First-principles data

compound & system & method & remark & result \\
\hline
Ir in place of one Ru atom in the top plane of the stepped Ru(10-15) surface & - & r2SCAN+rVV10 on rescaled rev-vdW-DF2 geometries & the same calculation in rev-vdW-DF2 missed its lab check on pure metals & formation energy of substitutional Ir on the Ru site (referenced to the elemental solids) -0.33 eV; energy of segregation from the corresponding site 3.9 Å deep to this site (negative if favorable) -0.11 eV \\
Ti in place of one Mo atom in the top plane of the Mo(111) surface & - & rev-vdW-DF2 & this method missed its lab check on pure metals & formation energy of substitutional Ti on the Mo site (referenced to the elemental solids) -0.84 eV; energy of segregation from the corresponding site 5.2 Å deep to this site (negative if favorable) -0.25 eV \\
Ge substituted for one Si atom 0.3 Å below the Si-terminated C49-TiSi$_2$(021) surface & a shortest, c intermediate, b longest axis & BEEF-vdW on rescaled rev-vdW-DF2 geometries & the same calculation in rev-vdW-DF2 missed its lab check on pure metals; the real surface would probably be partly covered by its own adatoms & formation energy of substitutional Ge on the Si site (referenced to the elemental solids) -0.35 eV; energy of segregation from the corresponding site 5.1 Å deep to this site (negative if favorable) -0.75 eV \\
Si/Ti-terminated TiSi(210) with one Ti atom 5.1 Å below the surface replaced by Mg & axes labelled so that b < c < a & BEEF-vdW on rescaled rev-vdW-DF2 geometries & the same calculation in rev-vdW-DF2 missed its lab check on pure metals & formation energy of substitutional Mg on the Ti site (referenced to the elemental solids) 2.35 eV \\